When orthorhombic KNa₂Cl₃ (Immm, orthorhombic) is calculated with PBEsol, the V/N is 24.9 Å3/atom. We ran PBE+D3 on monoclinic Zn₂Cd₃Sn₃O₈ (C2, monoclinic) (remark: doubtful: it includes the strain energy of another functional's geometry) and found that its formation energy from the elements is -1.18 eV per atom. When tetragonal NaAgBr₂ (P4/mmm, tetragonal) is calculated with PBEsol, the K0 is 36 GPa. When tetragonal Ti₄O₅ (I4/m, tetragonal) (at 3 GPa) is calculated with GFN1-xTB (tight binding), the V/N is 9.8 Å3/atom.